DFT results

r2SCAN+rVV10 predicts that a bilayer of GaSe-type Ga2SSe (S-Ga-Ga-Se from the bottom) on H-MoTe2 with its upper layer shifted 7/12 of the cell's long diagonal from AbA AccA stacking (sites lettered from the bottom, anions in capitals, strained to a common lattice, AbA BaaB is at 1/3) (remark: not checked against measurements) has an energy relative to AbA BaaB stacking of 17.07 meV per unit cell, an interlayer separation measured between the facing planes of atoms of 3.485 Å and a potential step (top vacuum minus bottom vacuum) of 251.8 mV.